Computed values

Calculations on a vanadium atom occupying a tungsten lattice site (next to 5 S and 1 Te) in a sheet of W₂S₃Te (1 in 12) with DFT-PBEsol (remark: doubtful) yield a CBM depth below vacuum of 5.65 eV.